DFT results

| Crystal | Symmetry | Case | Method | Remark | Result |
|---|---|---|---|---|---|
| double perovskite Ba$_2$YSbO$_6$ | - | $\mathrm{Mg_{Y}}$, in the growth that favours it most | r2SCAN with HSE06 band edges | - | formation energy with Fermi level at valence band top (charge +2) -0.43 eV |
| tetragonal BaO$_2$ | - | $\mathrm{H_{i}}$, in equilibrium with the phases into which the crystal would decompose | r2SCAN with HSE06 band edges | - | formation energy with Fermi level at valence band top (charge +1) 0.66 eV |
| BaGa$_2$Si$_2$O$_8$ | C2/c, monoclinic | $\mathrm{La_{Ba}}$, in the growth that favours it most | r2SCAN with HSE06 band edges | further charges may be stable | formation energy with Fermi level at valence band top (charge +1) -2.99 eV; formation energy with Fermi level at valence band top (charge -1) 7.15 eV |
| Ba2NdSbO6 | R-3 | Nd on Ba's site, in the growth that favours it most | r2SCAN with HSE06 band edges | - | formation energy with Fermi level at valence band top (charge +1) -1.96 eV; formation energy with Fermi level at valence band top (charge -1) 6.90 eV |
| NZP-type BaZr$_4$(PO$_4$)$_6$ | - | $\mathrm{Ba_{Zr}}$, site 6c at 0 0 0.15, in the growth that favours it most | r2SCAN with HSE06 band edges | further charges may be stable | formation energy with Fermi level at valence band top (charge -1) 6.01 eV; formation energy with Fermi level at valence band top (charge -2) 8.31 eV |
| SnGeO4 | I41md | Al on Sn's site, in the growth that favours it most | r2SCAN with HSE06 band edges | further charges may be stable | formation energy with Fermi level at valence band top (charge 0) 1.71 eV |
| BaNdGaO4 | P212121 | Nd on Ba's site, in the growth that favours it most | r2SCAN with HSE06 band edges | further charges may be stable | formation energy with Fermi level at valence band top (charge +1) -2.58 eV; formation energy with Fermi level at valence band top (charge -1) 6.30 eV |
| alpha-Bi$_2$Ti$_4$O$_{11}$ | - | $\mathrm{Nb_{Ti}}$, site 8f at 0.05 0.25 0.64, in the growth that favours it most | r2SCAN with HSE06 band edges | - | formation energy with Fermi level at valence band top (charge +1) -2.42 eV; formation energy with Fermi level at valence band top (charge -1) 4.51 eV |
| tetragonal zircon BiVO$_4$ | - | vanadium interstitial, in the growth that favours it most | r2SCAN with HSE06 band edges | further charges may be stable | formation energy with Fermi level at valence band top (charge +1) -0.12 eV |
| maricite-type AgMgVO$_4$ | - | $\mathrm{Ni_{Mg}}$, in equilibrium with the phases into which the crystal would decompose | r2SCAN with HSE06 band edges | - | formation energy with Fermi level at valence band top (charge 0) 0.18 eV |
| LaV$_3$O$_9$ | P2$_1$/m, monoclinic | $\mathrm{Cr_{V}}$, site 4f at 0.44 0.57 0.3, in the growth that favours it most | r2SCAN with HSE06 band edges | - | formation energy with Fermi level at valence band top (charge +1) -0.65 eV; formation energy with Fermi level at valence band top (charge 0) 1.40 eV; formation energy with Fermi level at valence band top (charge -1) 4.55 eV |
| Ag2W2O7 | P-1 | Ta on W's site, site 2i at 0.23 0.79 0.05, in equilibrium with the phases into which the crystal would decompose | r2SCAN with HSE06 band edges | further charges may be stable | formation energy with Fermi level at valence band top (charge +1) 2.10 eV; formation energy with Fermi level at valence band top (charge 0) 1.32 eV; formation energy with Fermi level at valence band top (charge -1) 1.99 eV |
| Ta2O3(TeO3)2 | P21/c | Ti on Ta's site, site 4e at 0.37 0.0 0.6, in the growth that favours it most | r2SCAN with HSE06 band edges | - | formation energy with Fermi level at valence band top (charge +2) -0.13 eV |
| BaGa2Ge2O8 | P21/c | Al on Ge's site, site 4e at 0.06 0.08 0.74, in the growth that favours it most | r2SCAN with HSE06 band edges | further charges may be stable | formation energy with Fermi level at valence band top (charge 0) 1.77 eV; formation energy with Fermi level at valence band top (charge -1) 3.86 eV |
| Ba$_3$MgNb$_2$O$_9$ | P$\bar{3}$m1, trigonal | $\mathrm{Ti_{Nb}}$, in the growth that favours it most | r2SCAN with HSE06 band edges | - | formation energy with Fermi level at valence band top (charge 0) 1.01 eV; formation energy with Fermi level at valence band top (charge -1) 1.98 eV |
| tetragonal SrWO$_4$ | - | $\mathrm{Nb_{W}}$, in the growth that favours it most | r2SCAN with HSE06 band edges | further charges may be stable | formation energy with Fermi level at valence band top (charge 0) 1.73 eV; formation energy with Fermi level at valence band top (charge -1) 3.51 eV |
| BaAl(BO$_3$)F$_2$ | P$\bar{6}$2c, hexagonal | $\mathrm{N_{O}}$, in the growth that favours it most | r2SCAN with HSE06 band edges | - | formation energy with Fermi level at valence band top (charge +2) -0.47 eV |
| CdBeTe$_2$ | I$\bar{4}$2d, tetragonal | $\mathrm{Te_{i}}$, in the growth that favours it most | r2SCAN+rVV10 with HSE06 band edges | - | formation energy with Fermi level at valence band top (charge -2) 6.83 eV |
| Ba$_4$PtTi$_2$O$_{10}$ | Cmce, orthorhombic | $\mathrm{Nb_{Ti}}$, in the growth that favours it most | r2SCAN with HSE06 band edges | - | formation energy with Fermi level at valence band top (charge +1) -1.41 eV; formation energy with Fermi level at valence band top (charge 0) 1.36 eV; formation energy with Fermi level at valence band top (charge -1) 3.54 eV |
| InGa2N3 | Cmc21 | Eu on In's site, in equilibrium with the phases into which the crystal would decompose | r2SCAN with HSE06 band edges | - | formation energy with Fermi level at valence band top (charge 0) 1.05 eV |
| kermesite (Sb2OS2) | P-1 | O on S's site, site 2i at 0.49 0.21 0.81, in the growth that favours it most | r2SCAN+rVV10 with HSE06 band edges | further charges may be stable | formation energy with Fermi level at valence band top (charge 0) 0.47 eV |
| Ti3O3N2 | Cmcm | Cr on Ti's site, site 8f at 0 0.14 0.55, in equilibrium with the phases into which the crystal would decompose | r2SCAN with HSE06 band edges | - | formation energy with Fermi level at valence band top (charge +1) 0.22 eV |
| TiSn$_7$O$_{16}$ | Immm, orthorhombic | $\mathrm{Nb_{Ti}}$, in the growth that favours it most | r2SCAN with HSE06 band edges | further charges may be stable | formation energy with Fermi level at valence band top (charge +1) -2.90 eV; formation energy with Fermi level at valence band top (charge 0) -0.10 eV |
| Ag$_2$GeO$_3$ | P2$_1$2$_1$2$_1$, orthorhombic | $\mathrm{Al_{Ge}}$, in equilibrium with the phases into which the crystal would decompose | r2SCAN with HSE06 band edges | further charges may be stable | formation energy with Fermi level at valence band top (charge 0) 1.16 eV; formation energy with Fermi level at valence band top (charge -1) 1.68 eV |
| ThNF | R$\bar{3}$m, rhombohedral | $\mathrm{N_{F}}$, in the growth that favours it most | r2SCAN with HSE06 band edges | - | formation energy with Fermi level at valence band top (charge -2) 3.71 eV |
| AgMnO$_4$ | P2$_1$/c, monoclinic | $\mathrm{W_{Mn}}$, in equilibrium with the phases into which the crystal would decompose | r2SCAN with HSE06 band edges | - | formation energy with Fermi level at valence band top (charge +1) 1.75 eV; formation energy with Fermi level at valence band top (charge 0) 1.02 eV; formation energy with Fermi level at valence band top (charge -1) 1.17 eV |
| yavapaiite-type BaGe(PO$_4$)$_2$ | - | $\mathrm{Ba_{i}}$, in the growth that favours it most | r2SCAN with HSE06 band edges | further charges may be stable | formation energy with Fermi level at valence band top (charge +2) -2.94 eV; formation energy with Fermi level at valence band top (charge +1) 1.79 eV; formation energy with Fermi level at valence band top (charge 0) 5.28 eV |
| Zn2Sn2As3N | C2 | interstitial H, in the growth that favours it most | r2SCAN with HSE06 band edges | - | formation energy with Fermi level at valence band top (charge +1) 0.18 eV |
| Ba$_4$Ga$_2$O$_7$ | P2$_1$/c, monoclinic | $\mathrm{Cl_{O}}$, site 4e at 0.01 0.66 0.18, in the growth that favours it most | r2SCAN with HSE06 band edges | - | formation energy with Fermi level at valence band top (charge +1) -1.77 eV |
| theta-Al$_2$O$_3$ | C2/m, monoclinic | substitutional vanadium on the Al site, site 4i at 0.34 0 0.18, in the growth that favours it most | r2SCAN with HSE06 band edges | further charges may be stable | formation energy with Fermi level at valence band top (charge +2) -3.25 eV; formation energy with Fermi level at valence band top (charge +1) -2.25 eV; formation energy with Fermi level at valence band top (charge 0) 0.33 eV; formation energy with Fermi level at valence band top (charge -1) 5.16 eV |
| SrGa2O4 | P21/c | Ga on Sr's site, site 4e at 0.22 0.61 0.23, in the growth that favours it most | r2SCAN with HSE06 band edges | - | formation energy with Fermi level at valence band top (charge +1) -0.42 eV |
| Ca$_2$TiSnSi$_2$O$_{10}$ | P$\bar{1}$, triclinic | $\mathrm{Sb_{Sn}}$, in the growth that favours it most | r2SCAN with HSE06 band edges | - | formation energy with Fermi level at valence band top (charge 0) 0.64 eV |